{"compound": "barium in copper at 800 K", "method": "DFT-r2SCAN", "intergranular segregation free energy [eV]": -2.24, "E_seg at the most stable site [eV]": -2.83, "ΔV per solute atom [Å³]": 25.4}